Relaxed structures from a DFT study of interstitial Al in Zn4SeS3 (P-43m)

They can include metastable forms and reference structures, such as a clean host or a free molecule. Learned potentials proposed many of the starting structures, and made any amorphous part.

A periodic cell (AlS18Se6Zn24, atomic moments summing to 0.5 μB), relaxed in r2SCAN with forces of up to 0.14 eV/Å left:
49
Lattice="-5.4591 -5.4591 5.4591 -5.4591 5.4591 5.4591 -5.4591 0 -10.9182" pbc="T T T"
Al -7.722 -0.697 -7.811
Zn -9.594 -1.79 -6.682
Zn -6.663 1.893 -6.672
Se -5.6 -0.093 -5.629
Se -10.853 -0.074 -5.509
S -8.14 -3.017 -5.317
S -8.142 2.902 -5.215
Zn -12.099 3.718 -4.185
Zn -6.836 -1.545 -4.071
Zn -12.279 -1.412 -4.091
Zn -9.342 1.232 -4.122
Zn -4.148 1.361 -4.145
Zn -9.559 -4.24 -3.963
S -10.748 -2.629 -2.76
S -2.852 -0.013 -2.783
S -13.627 -0.092 -2.734
S -8.027 -0.078 -2.737
S -10.755 2.427 -2.744
S -5.426 2.685 -2.718
Zn -9.531 3.914 -1.455
Zn -6.821 -4.048 -1.368
Zn -4.013 -1.477 -1.391
Zn -9.377 -1.366 -1.381
Zn -12.272 1.25 -1.393
Zn -6.793 1.352 -1.376
S -8.165 -2.77 0.029
Se -10.849 -0.078 0.042
Se -5.397 -0.068 0.03
S -8.177 2.684 -0.033
Zn -4.231 1.688 1.172
Zn -6.979 4.143 1.323
Zn -6.808 -1.468 1.438
Zn -9.47 1.37 1.377
Zn -12.257 -1.304 1.586
S -5.479 -2.897 2.716
S -8.143 -0.035 2.67
S -10.862 2.671 2.727
S -5.648 2.867 2.658
S -13.654 -0.023 2.879
S -3.049 1.291 3.05
Zn -6.921 -4.176 4.031
Zn -9.48 -1.387 3.982
Zn -6.784 1.329 3.974
Zn -4.048 3.956 4.039
S -8.136 -2.679 5.333
Se -10.899 -0.041 5.417
S -8.151 2.583 5.395
Se -5.466 5.382 5.434
Zn -9.474 1.306 6.844

A periodic cell (AlS18Se6Zn24, atomic moments summing to 0.5 μB), relaxed in r2SCAN with forces of up to 0.20 eV/Å left:
49
Lattice="-5.4591 -5.4591 5.4591 -5.4591 5.4591 5.4591 -5.4591 0 -10.9182" pbc="T T T"
Zn -6.873 -1.394 -9.39
Zn -6.866 1.365 -6.858
S -8.234 -2.794 -5.485
Se -5.534 -0.115 -5.495
S -8.205 2.67 -5.483
Se -10.9 5.346 -5.381
Zn -7.009 -1.401 -4.085
Zn -4.17 1.231 -4.052
Zn -9.554 1.349 -4.093
Zn -9.512 -4.11 -4.048
Zn -12.225 -1.45 -4.027
S -5.514 2.696 -2.845
S -10.874 -2.787 -2.695
S -5.628 -2.645 -2.708
S -13.557 -0.081 -2.716
S -2.736 -0.131 -2.732
S -8.259 -0.021 -2.713
S -10.927 2.662 -2.727
Zn -6.921 1.467 -1.512
Zn -9.534 4.045 -1.469
Zn -4.092 -1.506 -1.376
Zn -14.931 -1.399 -1.395
Zn -12.297 1.344 -1.378
Zn -9.48 -1.473 -1.344
S -8.214 -3.068 -0.129
Se -5.348 0.215 -0.144
S -8.201 2.769 -0.063
Se -10.86 -0.02 0.023
Zn -12.335 -1.44 1.316
Zn -9.683 1.659 1.325
Zn -6.803 4.049 1.336
Zn -3.987 1.469 1.435
Zn -6.928 -0.213 1.526
Al -7.368 -2.496 1.949
S -13.636 -0.082 2.665
S -5.416 2.768 2.74
S -5.299 -3.107 2.779
S -2.783 -0.013 2.769
S -8.433 0.646 2.955
Zn -9.121 -1.631 3.668
Zn -4.107 -1.483 4.014
Zn -12.202 1.183 3.995
Zn -6.884 -4.237 4.173
Zn -6.798 1.642 4.217
Se -10.77 -0.233 5.305
Se -5.482 -0.034 5.396
S -8.074 -2.767 5.528
S -8.226 2.8 5.613
Zn -9.433 1.155 6.747

A periodic cell (AlS18Se6Zn24, atomic moments summing to 0.5 μB), relaxed in r2SCAN with forces of up to 0.17 eV/Å left:
49
Lattice="-5.4591 -5.4591 5.4591 -5.4591 5.4591 5.4591 -5.4591 0 -10.9182" pbc="T T T"
Zn -9.591 -1.427 -6.763
Zn -7.163 1.221 -6.669
S -8.126 -2.726 -5.527
Se -5.468 -0.013 -5.445
S -8.397 2.71 -5.385
Zn -9.248 -4.298 -4.268
Zn -6.868 -1.413 -4.044
Zn -9.65 1.38 -3.971
S -8.092 0.143 -2.753
S -5.547 -2.778 -2.711
S -2.782 -0.039 -2.681
S -10.994 2.739 -2.701
S -9.5 -3.091 -2.367
Al -11.532 -2.443 -2.443
Zn -12.372 1.37 -1.476
Zn -7.051 -4.058 -1.415
Zn -4.156 -1.42 -1.387
Zn -6.827 1.494 -1.353
Zn -9.544 4.057 -1.426
Zn -9.056 -1.189 -1.168
Se -10.963 -0.124 -0.118
Se -5.495 0.02 0.041
S -8.261 2.719 0.021
Se -0.108 0.035 0.078
S -8.016 -2.673 0.294
Zn -12.265 -1.622 1.333
Zn -9.494 -4.079 1.405
Zn -9.621 1.378 1.378
Zn -4.116 1.439 1.432
Zn -6.928 4.063 1.41
Zn -1.489 -1.409 1.455
Zn -6.801 -1.275 1.62
S -10.861 -2.764 2.732
S -13.513 -0.268 2.659
S -2.88 -0.059 2.748
S -5.524 2.76 2.744
S -8.269 0.085 2.785
S -5.523 -2.712 2.864
Zn -6.967 -4.046 4.101
Zn -9.61 -1.335 4.061
Zn -6.924 1.478 4.092
Zn -4.185 4.098 4.095
S -8.323 -2.698 5.432
Se -11.04 0.023 5.454
Se -5.55 0.035 5.473
S -8.28 2.754 5.5
Zn -7.149 -1.217 6.767
Zn -9.71 1.484 6.853
S -8.428 0.121 8.202

A periodic cell (AlS18Se6Zn24, charge -1), relaxed in r2SCAN with forces of up to 0.16 eV/Å left:
49
Lattice="-5.4591 -5.4591 5.4591 -5.4591 5.4591 5.4591 -5.4591 0 -10.9182" pbc="T T T"
S -8.146 -0.052 -8.227
Zn -6.872 1.172 -6.704
S -8.276 2.632 -5.478
S -8.219 -2.66 -5.411
Se -5.438 -0.181 -5.371
Zn -10.135 -3.527 -4.369
Zn -6.885 -1.469 -3.953
Zn -9.594 1.311 -4.027
Zn -12.714 -1.989 -2.871
S -2.769 -0.202 -2.927
S -5.583 2.685 -2.907
S -8.215 -0.037 -2.694
S -10.939 2.684 -2.734
S -13.686 0.133 -2.565
S -10.684 -2.911 -2.163
Zn -9.493 4.067 -1.494
Zn -4.123 -1.392 -1.398
Zn -6.775 1.312 -1.415
Zn -12.334 1.488 -1.299
Zn -9.381 -1.344 -1.161
S -8.197 2.662 -0.137
Se -5.311 0.093 0.047
S -8.048 -2.772 0.093
Se -10.967 0.012 0.051
Zn -6.849 3.947 1.22
Zn -9.521 -4.087 1.34
Zn -6.696 -1.365 1.345
Zn -9.538 1.464 1.34
Zn -12.485 -1.391 1.37
Zn -3.451 1.935 1.542
S -13.76 0.033 2.637
S -8.164 0.044 2.573
S -5.444 2.736 2.6
S -5.38 -2.786 2.673
S -10.935 2.666 2.772
Zn -6.783 -4.363 3.733
Zn -9.66 -1.305 3.698
Zn -6.887 1.473 3.902
Zn -4.033 -1.38 4.026
Zn -12.394 1.295 4.001
Zn -4.145 4.017 4.048
S -8.399 -2.956 4.69
Se -5.577 0.046 5.339
Se -10.883 -0.065 5.366
S -8.21 2.686 5.382
Se -5.539 5.351 5.436
Al -6.568 -2.185 5.713
Zn -9.469 1.329 6.779
Zn -6.897 3.951 6.832

A periodic cell (AlS18Se6Zn24, charge -1), relaxed in r2SCAN with forces of up to 0.14 eV/Å left:
49
Lattice="-5.4591 -5.4591 5.4591 -5.4591 5.4591 5.4591 -5.4591 0 -10.9182" pbc="T T T"
S -8.172 -0.043 -8.167
Zn -6.83 1.367 -6.892
S -8.152 -2.755 -5.523
Se -5.449 -0.039 -5.51
S -8.113 2.676 -5.454
Se -10.888 5.426 -5.481
Zn -9.496 -4.057 -4.145
Zn -6.903 -1.388 -4.109
Zn -9.536 1.351 -4.137
S -10.89 -2.78 -2.778
S -8.257 -0.055 -2.794
S -13.453 -0.041 -2.76
S -10.922 2.706 -2.828
S -5.564 -2.688 -2.738
S -2.749 -0.072 -2.732
S -5.484 2.574 -2.714
Zn -9.562 4.171 -1.643
Zn -9.483 -1.481 -1.428
Zn -4.089 -1.413 -1.397
Zn -6.926 1.296 -1.421
Zn -12.221 1.385 -1.414
Zn -14.751 -1.301 -1.336
S -8.261 2.869 -0.346
S -8.189 -2.916 -0.166
Se -10.846 -0.057 0.006
Se -5.495 -0.076 0.002
Zn -9.706 1.739 1.145
Zn -6.773 -1.733 1.327
Zn -9.485 -4.102 1.38
Zn -12.224 -1.51 1.415
Zn -1.408 -1.379 1.394
Zn -4.09 1.304 1.436
Zn -6.958 3.828 1.483
S -7.743 1.494 2.253
S -13.595 -0.01 2.547
S -5.279 -2.957 2.712
Al -8.166 -0.589 2.777
S -5.133 2.875 2.798
Zn -6.851 -4.114 4.005
Zn -4.05 -1.48 3.98
Zn -12.279 1.249 3.979
Zn -9.698 -1.465 4.247
Zn -6.628 1.739 4.218
Se -5.486 -0.067 5.359
S -8.197 -2.898 5.492
S -8.214 2.755 5.53
Se -11.068 -0.081 5.599
Zn -6.853 -1.528 6.779
Zn -9.415 1.211 6.818

A periodic cell (AlS18Se6Zn24, charge -2, atomic moments summing to 0.5 μB), relaxed in r2SCAN:
49
Lattice="-5.4591 -5.4591 5.4591 -5.4591 5.4591 5.4591 -5.4591 0 -10.9182" pbc="T T T"
S -7.968 0.331 -8.221
Zn -8.405 -1.71 -7.285
Zn -6.715 1.553 -6.792
Zn -9.571 3.999 -6.775
Se -5.404 -0.008 -5.467
S -8.151 2.722 -5.403
Se -11.014 5.227 -5.323
S -7.789 -2.795 -5.248
Zn -10.047 -3.487 -4.741
Zn -9.426 1.323 -4.082
Zn -6.649 -1.386 -3.92
Zn -12.386 3.775 -3.904
S -10.925 -2.592 -2.75
S -2.893 -0.141 -2.693
S -8.096 -0.017 -2.713
S -10.762 2.56 -2.654
S -5.466 2.672 -2.695
S -13.735 -0.008 -2.581
Zn -9.483 -1.393 -1.461
Zn -9.432 4.04 -1.417
Zn -4.149 -1.487 -1.307
Zn -12.221 1.278 -1.318
Zn -6.845 1.384 -1.324
S -8.272 -2.798 -0.11
Se -10.838 -0.122 0.077
Se -5.486 -0.037 0.109
S -8.193 2.691 0.06
Zn -7.097 -1.39 1.294
Zn -9.506 -4.075 1.414
Zn -9.552 1.39 1.446
Zn -6.866 4.095 1.394
Zn -12.349 -1.395 1.511
Zn -4.11 1.432 1.498
S -6.118 -3.072 2.492
S -13.707 -0.014 2.696
S -8.267 -0.045 2.755
S -5.533 2.728 2.766
S -10.918 2.619 2.857
Zn -6.968 1.416 4.027
Zn -9.649 -1.395 4.136
Zn -12.358 1.189 4.095
Zn -7.063 -4.337 4.258
Al -5.184 -2.085 4.315
S -8.275 2.657 5.437
S -8.288 -2.732 5.494
Se -5.612 0.082 5.488
Se -10.88 0.029 5.581
Zn -7.003 -1.33 6.932
Zn -9.203 2.063 7.564

A periodic cell (AlS18Se6Zn24, charge -2, atomic moments summing to 0.4 μB), relaxed in r2SCAN:
49
Lattice="-5.4591 -5.4591 5.4591 -5.4591 5.4591 5.4591 -5.4591 0 -10.9182" pbc="T T T"
Zn -6.813 -1.22 -9.482
S -8.232 0.052 -8.138
Zn -9.493 -1.37 -6.831
Zn -7.025 1.394 -6.707
S -8.049 -2.74 -5.688
Se -5.289 0.12 -5.546
S -8.233 2.914 -5.462
Se -10.847 -5.268 -5.378
Zn -6.566 -1.472 -4.279
Zn -9.55 1.412 -4.097
Zn -9.409 -3.741 -3.948
Zn -4.114 1.383 -3.808
Al -7.97 0.213 -2.899
S -10.876 2.886 -2.793
S -11.259 -2.777 -2.691
S -8.24 -2.002 -2.625
S -2.679 0.046 -2.588
Zn -12.212 1.438 -1.6
Zn -6.912 -3.74 -1.464
Zn -9.381 4.129 -1.479
Zn -14.961 -1.207 -1.372
Zn -4.007 -1.364 -1.333
Zn -6.775 1.421 -1.322
Zn -9.82 -1.756 -1.065
Se -10.85 0.106 -0.051
S -8.053 2.898 0.022
Se -5.362 0.024 0.128
S -8.192 -2.788 0.375
Zn -9.306 1.447 1.304
Zn -12.278 -1.292 1.388
Zn -6.815 4.241 1.428
Zn -6.809 -1.352 1.498
Zn -4.037 1.496 1.471
S -13.565 0.104 2.698
S -8.109 0.097 2.742
S -10.615 2.733 2.668
S -5.421 -2.699 2.782
S -10.882 -2.556 2.794
S -5.424 2.883 2.757
Zn -6.835 -3.967 4.132
Zn -9.522 -1.212 4.064
Zn -6.82 1.52 4.052
S -8.256 -2.648 5.432
Se -5.521 0.026 5.394
Se -10.938 0.194 5.431
S -8.099 2.825 5.52
Zn -6.912 -1.351 6.819
Zn -9.503 1.508 6.841
S -8.189 0.081 8.11

A periodic cell (AlS18Se6Zn24, charge -1), relaxed in r2SCAN:
49
Lattice="-5.4591 -5.4591 5.4591 -5.4591 5.4591 5.4591 -5.4591 0 -10.9182" pbc="T T T"
S -8.154 -0.032 -8.201
Zn -8.998 2.878 -7.241
Zn -9.547 -1.286 -6.758
Zn -6.669 1.211 -6.819
S -8.153 -2.626 -5.402
Se -5.299 -0.125 -5.392
Se -11.093 -0.195 -5.267
S -8.063 2.169 -5.23
Zn -12.24 4.077 -4.113
Zn -9.529 -3.967 -3.996
Zn -6.828 -1.357 -3.969
Zn -9.622 1.136 -3.938
Zn -12.906 -1.561 -3.449
S -13.4 0.79 -2.914
S -10.68 2.912 -2.796
S -2.692 0.076 -2.732
S -10.918 -2.718 -2.62
S -8.157 -0.076 -2.585
Zn -4.024 -1.322 -1.471
Zn -6.789 1.452 -1.433
Zn -9.278 4.111 -1.378
Zn -6.794 -4.04 -1.34
Zn -9.49 -1.442 -1.299
Zn -12 1.777 -1.298
Al -14.178 -0.252 -1.102
Se -5.483 -0.048 -0.042
Se -10.796 0.11 0
S -8.167 -2.76 0.064
S -8.066 2.751 0.052
Zn -12.864 -1.036 0.79
Zn -4.102 1.323 1.338
Zn -6.931 -1.327 1.414
Zn -9.434 1.449 1.438
Zn -9.569 -3.999 1.472
Zn -6.784 4.079 1.503
S -10.995 -2.655 2.665
S -13.581 0.114 2.737
S -5.517 -2.576 2.767
S -8.264 -0.032 2.787
S -5.627 2.47 2.756
S -10.872 2.736 2.762
Zn -9.638 -1.444 4.047
Zn -6.94 -3.9 4.072
Zn -6.919 1.23 4.212
Se -5.483 -5.293 5.378
S -8.156 2.856 5.37
S -8.297 -2.688 5.5
Se -10.869 0.039 5.558
Zn -9.633 1.73 6.764

A periodic cell (AlS36Se12Zn48, charge +3), relaxed in r2SCAN:
97
Lattice="5.4591 10.9182 5.4591 5.4591 5.4591 -10.9182 -5.4591 10.9182 -5.4591" pbc="T T T"
Zn 1.146 17.789 -14.958
Zn 4.053 12.254 -12.314
Zn 4.054 23.284 -12.309
Zn 1.252 14.783 -12.171
Zn 4.056 17.799 -12.064
Se 5.473 10.891 -10.894
S 2.761 13.617 -10.917
Se 5.483 16.341 -10.878
Se 0.022 16.395 -10.93
S 2.692 19.14 -10.858
Se 5.42 21.816 -10.933
Zn 1.403 12.278 -9.55
Zn -1.401 14.974 -9.575
Zn 4.027 9.502 -9.535
Zn 6.847 12.354 -9.522
Zn 4.043 14.967 -9.485
Zn 1.398 17.763 -9.466
Zn 6.857 17.776 -9.477
Zn 4.069 20.435 -9.461
Zn 6.848 23.177 -9.52
S 2.737 10.932 -8.182
S 5.45 13.644 -8.189
S 0.023 13.66 -8.236
S 2.727 16.366 -8.18
S 8.183 16.371 -8.185
S 5.452 19.091 -8.176
S 2.725 21.835 -8.187
S 5.457 24.543 -8.225
S 5.414 8.232 -8.134
S 8.14 10.96 -8.141
Zn -1.393 12.287 -7.108
Zn 1.557 9.349 -7.026
Zn 4.027 6.829 -6.854
Zn 1.393 14.976 -6.88
Zn 6.848 14.971 -6.868
Zn 9.481 17.774 -6.86
Zn 1.395 20.431 -6.875
Zn 6.846 20.418 -6.866
Zn 4.039 23.223 -6.873
Zn 6.843 9.541 -6.808
Zn 4.091 12.318 -6.846
Zn 4.055 17.76 -6.847
Se -0.011 10.902 -5.467
S 2.743 13.671 -5.484
S 8.174 13.652 -5.456
Se 0.019 16.397 -5.484
Se 5.459 16.37 -5.469
S 2.725 19.104 -5.477
S 8.178 19.101 -5.462
Se 5.46 21.839 -5.487
S 2.729 8.183 -5.441
Se 5.453 10.932 -5.433
S -2.672 13.567 -5.389
Zn 1.403 6.813 -4.086
Zn -1.378 9.25 -4.095
Zn 4.09 9.512 -4.052
Al -1.379 12.266 -4.09
Zn 1.617 12.286 -4.084
Zn 4.1 14.972 -4.068
Zn 9.485 14.967 -4.058
Zn 6.861 17.745 -4.083
Zn 1.396 17.819 -4.072
Zn 4.067 20.429 -4.121
Zn 6.872 12.322 -4.045
Zn -1.434 15.215 -4.047
S -2.671 10.971 -2.785
S -0.089 13.577 -2.798
S 2.737 16.381 -2.774
S 5.449 19.102 -2.753
S 2.701 21.798 -2.779
S 2.765 5.454 -2.747
S 0.024 8.129 -2.705
S 5.451 8.177 -2.723
S 2.748 10.887 -2.699
S 5.457 13.643 -2.733
S 8.18 16.373 -2.731
S -0.008 19.108 -2.737
Zn 1.208 4.221 -1.63
Zn 4.051 6.892 -1.385
Zn 1.4 9.495 -1.389
Zn 4.098 12.316 -1.397
Zn 6.85 14.966 -1.419
Zn 4.086 17.747 -1.432
Zn 1.389 20.418 -1.421
Zn 1.612 15.164 -1.221
S 2.729 8.194 0.012
Se 5.457 10.898 -0.011
S 2.734 13.609 0.002
S 8.191 13.65 -0.022
Se 5.453 16.356 -0.01
S 2.698 19.047 -0.041
Zn 6.865 12.305 1.336
Zn 4.057 9.538 1.406
Zn 4.053 14.96 1.386
S 5.448 13.598 2.698
S 2.73 16.348 2.722
Se 5.429 10.886 5.43

A periodic cell (AlS36Se12Zn48, charge +1), relaxed in r2SCAN:
97
Lattice="5.4591 10.9182 5.4591 5.4591 5.4591 -10.9182 -5.4591 10.9182 -5.4591" pbc="T T T"
Se -0.003 16.374 -16.346
Zn 1.41 17.763 -14.947
S 0.086 13.722 -13.727
S 2.738 21.817 -13.608
Zn 1.454 14.988 -12.299
Zn 4.071 23.201 -12.279
S 2.767 8.151 -10.883
Se 0.217 10.914 -10.924
Se 5.464 10.908 -10.879
S -2.716 13.652 -10.936
S 2.771 13.651 -10.909
Se -0.018 16.339 -10.933
S 2.736 19.074 -10.892
Se 5.467 21.801 -10.879
Zn 4.087 9.496 -9.48
Zn 1.51 12.337 -9.456
Zn 6.866 12.292 -9.478
Zn -1.369 14.956 -9.48
Zn 4.097 14.962 -9.501
Zn 1.401 17.713 -9.542
Zn 4.084 20.371 -9.504
S 5.474 8.162 -8.155
S 0.014 13.607 -8.169
S 5.471 13.628 -8.163
S 2.726 16.334 -8.194
S 8.198 16.339 -8.165
S 5.485 19.07 -8.155
S 2.75 21.821 -8.188
S 2.765 10.893 -8.145
S -2.729 10.892 -7.979
Zn 4.038 6.843 -6.854
Zn 1.339 9.51 -6.908
Zn 4.11 17.663 -6.881
Zn 1.298 20.179 -6.852
Zn 6.973 20.363 -6.882
Zn 4.354 23.303 -6.917
Zn 6.874 9.492 -6.831
Zn 4.091 12.3 -6.821
Zn 1.406 14.946 -6.841
Zn 6.881 14.934 -6.834
Zn 9.514 17.737 -6.84
Zn -1.353 12.34 -6.747
Zn 2.535 22.066 -5.727
S 2.679 8.177 -5.497
Se -0.02 16.334 -5.455
S -2.679 8.147 -5.422
Se 0.029 10.892 -5.419
Se 5.473 10.884 -5.428
S 2.735 13.621 -5.447
S 8.203 13.618 -5.433
S -2.736 13.652 -5.42
Se 5.477 16.317 -5.434
S 2.724 18.899 -5.441
Al 3.833 20.654 -4.277
Zn 1.396 6.831 -4.068
Zn 4.015 9.497 -4.092
Zn 9.464 15.014 -4.06
Zn 6.791 17.815 -4.075
Zn -1.37 9.502 -4.019
Zn 1.417 12.303 -4.034
Zn 6.86 12.3 -4.05
Zn 4.057 14.931 -4.047
Zn -1.4 14.963 -4.016
Zn 1.371 17.648 -3.99
S 5.298 19.246 -2.886
S 5.393 8.099 -2.783
S -0.044 2.766 -2.689
S -2.684 5.442 -2.727
S 2.712 5.418 -2.736
S 0.026 8.16 -2.711
S -2.695 10.92 -2.711
S 2.731 10.883 -2.721
S 0.011 13.629 -2.713
S 5.462 13.61 -2.712
S 2.742 16.313 -2.692
S 8.14 16.409 -2.737
S 0.028 19.062 -2.685
Zn 4.057 17.804 -1.465
Zn 1.399 4.063 -1.355
Zn -1.37 6.845 -1.377
Zn 4.023 6.801 -1.385
Zn 1.415 9.486 -1.377
Zn -1.37 12.307 -1.371
Zn 4.029 12.307 -1.413
Zn 1.392 14.939 -1.369
Zn 6.849 14.973 -1.423
Zn 1.379 20.357 -1.27
Se 5.461 16.4 -0.052
S 2.735 8.146 0.025
Se 0.027 10.899 0.017
Se 5.384 10.882 0.021
S 2.736 13.624 0.018
Zn 4.066 14.998 1.344
Zn 1.422 12.289 1.417
Zn 1.452 17.73 1.394
Zn 4.039 9.433 1.465
Zn 6.801 12.293 1.625

A periodic cell (AlS36Se12Zn48, charge -1), relaxed in r2SCAN:
97
Lattice="5.4591 10.9182 5.4591 5.4591 5.4591 -10.9182 -5.4591 10.9182 -5.4591" pbc="T T T"
Zn 1.351 17.731 -14.987
Zn 4.039 12.263 -12.302
Zn 1.363 14.968 -12.327
Zn 3.999 17.716 -12.333
Se 0.073 10.946 -11.006
Se -0.077 16.375 -10.977
Se 5.377 10.828 -10.887
S 2.719 13.651 -10.941
Se 5.437 16.354 -10.938
S 2.679 19.06 -10.94
Se 5.415 21.786 -10.933
Zn 6.814 12.241 -9.556
Zn 1.361 17.703 -9.551
Zn 3.84 9.412 -9.47
Zn 1.392 12.339 -9.52
Zn -1.411 14.959 -9.542
Zn 4.046 14.953 -9.535
Zn 4.012 20.395 -9.547
S 5.412 8.143 -8.21
S 1.897 8.169 -8.228
S 8.15 10.855 -8.222
S -0.027 13.637 -8.192
S 5.523 13.69 -8.22
S 2.714 16.334 -8.2
S 0.034 19.045 -8.161
S 5.416 19.059 -8.23
S 2.725 21.815 -8.203
S 5.512 24.491 -8.207
S 2.849 11.171 -8.145
Zn 3.852 6.885 -6.934
Zn 6.798 9.465 -6.888
Zn -1.449 12.275 -6.925
Zn 1.382 14.947 -6.857
Zn 6.882 14.989 -6.869
Zn 4.013 17.782 -6.872
Zn 1.385 20.422 -6.882
Zn 6.843 20.374 -6.929
Zn 4.089 23.214 -6.902
Zn 4.166 12.462 -6.807
Zn 1.79 9.785 -6.579
S 8.313 19.003 -5.765
Se -0.046 10.858 -5.499
S -2.759 13.583 -5.472
S 8.19 13.584 -5.524
S 2.662 19.09 -5.518
S 2.764 24.511 -5.491
Se 0.063 5.342 -5.382
Se 5.464 10.911 -5.449
S 2.72 13.657 -5.421
Se -0.018 16.33 -5.449
Se 5.417 16.363 -5.449
S 2.825 8.202 -5.197
Zn 7.268 17.432 -4.384
Zn 9.637 14.79 -4.157
Zn 4.058 20.511 -4.177
Zn -1.442 9.418 -4.077
Zn 1.356 12.285 -4.078
Zn 6.874 12.301 -4.069
Zn -1.443 14.917 -4.092
Zn 1.415 17.731 -4.071
Zn 1.389 6.823 -3.996
Zn 4.027 14.972 -3.984
Zn 4.151 9.549 -3.919
S -2.753 10.869 -2.764
S 8.312 16.069 -2.802
Al 5.154 19.045 -2.759
S -0.004 19.058 -2.756
S 2.662 21.847 -2.786
S 2.727 5.402 -2.698
S -0.036 8.151 -2.709
S 2.696 10.923 -2.713
S -0.07 13.573 -2.749
S 5.445 13.602 -2.734
S 2.627 16.272 -2.686
Zn -1.415 17.705 -1.465
Zn 1.367 4.026 -1.377
Zn 4.062 6.806 -1.404
Zn 1.378 9.486 -1.409
Zn 4.025 12.312 -1.395
Zn 1.315 14.883 -1.403
Zn 6.866 14.904 -1.408
Zn 1.449 20.372 -1.441
Zn 4.058 17.602 -1.309
Se 0.023 21.764 -0.06
S 2.698 8.124 -0.033
Se 5.433 10.893 -0.03
S 2.704 13.624 0.009
S 2.674 19.02 0.029
Zn 4.06 9.43 1.339
Zn 6.864 12.301 1.334
Zn 1.387 12.277 1.385
Zn 4.069 14.914 1.418
Zn 1.394 17.688 1.395
S 2.741 10.85 2.654
S 5.524 13.614 2.673
S 2.741 16.327 2.703
Zn 4.189 12.201 3.874

A periodic cell (AlS36Se12Zn48, atomic moments summing to 0.5 μB), relaxed in r2SCAN:
97
Lattice="5.4591 10.9182 5.4591 5.4591 5.4591 -10.9182 -5.4591 10.9182 -5.4591" pbc="T T T"
Zn 1.382 17.754 -14.974
S 2.723 16.368 -13.652
Al 2.71 21.122 -13.641
Zn 1.394 14.953 -12.334
Zn 4.041 17.757 -12.311
S 2.729 13.627 -10.939
Se -0.015 16.329 -10.915
Se 5.444 16.363 -10.931
S 2.717 18.98 -10.806
Zn 4.041 9.478 -9.502
Zn 1.408 12.294 -9.541
Zn -1.414 14.936 -9.527
Zn 3.975 15.03 -9.544
Zn 1.345 17.702 -9.453
Zn 4.036 20.41 -9.517
S -2.649 10.927 -8.259
S 5.33 8.046 -8.179
S 2.722 10.892 -8.194
S 0.043 13.653 -8.21
S 5.325 13.739 -8.182
S 2.717 16.381 -8.161
S -0.012 19.073 -8.169
S 5.471 19.092 -8.21
S 2.726 21.804 -8.183
S 5.458 24.538 -8.188
Zn 1.394 9.483 -6.869
Zn -1.32 12.264 -6.95
Zn 4.051 12.288 -6.875
Zn 6.857 14.949 -6.867
Zn 4.079 17.771 -6.875
Zn 1.389 20.41 -6.851
Zn 6.868 20.402 -6.877
Zn 4.061 23.197 -6.859
Zn 3.966 6.775 -6.804
Zn 1.41 14.991 -6.85
Zn 6.649 9.232 -6.662
S -2.74 13.499 -5.59
Se 0.007 10.886 -5.472
S 2.739 13.643 -5.481
Se 0.001 16.366 -5.452
Se 5.46 16.367 -5.469
S 2.738 19.077 -5.482
S 8.193 19.077 -5.473
Se 5.477 21.804 -5.479
S 2.727 24.532 -5.472
S 2.704 8.168 -5.434
Se 5.433 10.904 -5.432
S 8.17 13.745 -5.323
Zn -1.212 14.633 -4.262
Zn -1.416 9.503 -4.068
Zn 1.475 12.26 -4.125
Zn 4.071 14.959 -4.072
Zn 6.856 17.755 -4.071
Zn 4.082 20.388 -4.099
Zn 1.379 6.829 -4.048
Zn 4.061 9.472 -4.041
Zn 6.865 12.29 -4.041
Zn 9.528 15.036 -3.967
Zn 1.416 17.769 -4.038
S 2.773 10.934 -2.78
S 2.726 5.429 -2.736
S -0.032 8.167 -2.745
S 0.112 13.506 -2.724
S 5.446 13.62 -2.727
S 2.739 16.349 -2.735
S 8.122 16.356 -2.69
S 5.459 19.076 -2.735
S 0.232 19.267 -2.708
Zn 1.346 9.62 -1.548
Zn 1.408 4.022 -1.43
Zn -1.395 6.814 -1.397
Zn 4.017 6.838 -1.382
Zn 4.062 12.297 -1.389
Zn 6.825 14.93 -1.383
Zn 1.413 14.95 -1.426
Zn 4.065 17.744 -1.403
Zn 1.566 20.54 -1.364
Zn -1.159 18.164 -1.173
S 2.701 8.355 -0.216
Se 0.036 5.426 0.033
Se 5.458 10.901 0
S 2.72 13.624 0.002
Se 5.448 16.349 0.01
Se -0.034 16.357 -0.04
S 2.746 19.074 0.01
Se 0.008 21.811 0.007
Zn 1.176 7.233 1.16
Zn 4.072 9.451 1.401
Zn 1.401 12.274 1.392
Zn 6.856 12.291 1.389
Zn 4.048 14.943 1.394
Zn 1.392 17.737 1.393
S 3.009 6.83 2.456
S 2.735 10.871 2.716
S 5.445 13.613 2.722
S 2.732 16.352 2.722
Zn 4.06 12.267 4.054
